Computed values

r2SCAN predicts that the (010) surface of GeSc2SeTe3 (Imm2) (14.5 Å film) has an average nearest-neighbour interatomic distance of 2.713 Å, an extent of the slab's atomic coordinates along the surface normal of 12.15 Å and a minimum nearest-neighbour distance of 2.460 Å.

r2SCAN predicts that a neutral C vacancy defect (VC) in tetragonal strontium dicarbide (I4/mmm) (48-atom supercell) (remark: doubtful) has a cell spin magnetic moment of 2.054 Bohr magnetons and a largest local magnetic moment (spin contribution) of 1.646 Bohr magnetons.

PBE predicts that a sheet of In4TeSe2S has a mixing enthalpy ΔH_mix with respect to In4Se3S and In4Te3S in the same 2D structure of 0.980 meV per atom.

MACE-MPA-0 (machine-learned potential) predicts that TaW2N3 (R32) has a Voigt–Reuss–Hill shear modulus of 165.3 GPa, a Young's modulus (Voigt–Reuss–Hill average) of 441.2 GPa, a highest phonon frequency at q = 0 for the cell used in the calculation of 508.8 cm-1 and an enthalpy of mixing ΔH_mix from the P-6m2 end members WN and TaN of 11.22 meV per atom.